Computed values

## Hf-doped Sr5Ti4O13 (Ruddlesden-Popper phase, 1 Ti replaced per 2 formula units), zero stress, C2, axes of the ideal RP cell with a ≤ b
LDA results
remark: the same calculation in r2SCAN+rVV10 missed its lab check; functionals disagree on whether it's polar
frequency of the soft mode polarized along a: 77 cm-1
b-axis soft-mode frequency: 77 cm-1
soft-mode frequency ωs in the c direction: 196 cm-1
proportion of the ionic dielectric response along a arising from the soft phonon: 0.13
soft-mode share of the b-axis lattice permittivity: 0.13
soft-mode fraction of the ionic dielectric constant along c: 0.18